First-principles data

| formula | space group | case | theory | remark | result |
|---|---|---|---|---|---|
| Sc4SnSb2Se | I-42m | - | DFT-PBEsol | - | enthalpy of formation -0.47 eV per atom |
| strontium metatantalate (SrTa2O6) | C2/m | +1.5% biaxial strain in the (100) plane | hybrid DFT (HSE06) | - | maximum distance from Ta to its first-shell neighbors 2.208 angstrom; out-of-plane strain ε⊥ for the (100) orientation -0.977 % |
| NaBaCdSb | F-43m | - | DFT (LDA) | - | enthalpy of formation -0.52 eV per atom |
| Li2MgY3S6 | C2/m | - | DFT (r2SCAN) | - | density of states within about 0.4 eV of the Fermi energy 0.228 states/eV per atom |
| Y4Ir7Pb6 | Im-3m | - | DFT-PBEsol | - | K0 143 GPa |
| Ru2RhNiAl4 | P4mm | - | DFT (LDA) | - | volume 12.6 A^3/atom |
| In2Pd6B | Fm-3m | - | PET-MAD-S 1.6 (machine-learned potential) | - | K0 150 GPa |
| HgZnSSe | R3m | -3% biaxial strain in the (0001) plane | PBE0 | - | calculated band gap 1.26 eV |
| V2Ni3Pd3 | Fmmm | - | DFT (r2SCAN) | - | longitudinal acoustic velocity (polycrystalline average) 5.543 km/s; polycrystalline transverse sound velocity 2.835 km/s; Debye temperature from elastic constants 403.1 K |
| ordered CdS0.5Se0.25Te0.25 | P3m1 | -3% uniaxial strain along [0001] | DFT-PBEsol | doubtful: the gap is so narrow that the bands may be crossed or inverted | calculated band gap 0.07 eV |
| HfCuIn | P-62m | +1% biaxial strain in the (0001) plane | r²SCAN-L | - | volume 18.3 A^3/atom |
| ordered Mg0.5Zn0.5Ag2SiS4 | Amm2 | - | PET-OMat-S (machine-learned potential) | - | volume 21.7 A^3/atom |